First-principles data

A15 Cr3Ir, Ag_Ir, on 1 of 8 sublattice sites | TPSS (remark: doubtful: it includes the strain energy of another functional's geometry) | energy of substitution 2.63 eV